Calculated properties

Within PBE0, Sn2CdO5 (Cmcm, No. 63) (under biaxial strain of -4.5% in the (001) plane, other dimensions fixed) is found to have a computed smallest direct gap of 3.459 eV.